Calculated properties

r²SCAN predicts that Hf12TlPbGe4C6 (No. 38) (nonmagnetic calculation) has a calculated band gap of 0.00 eV.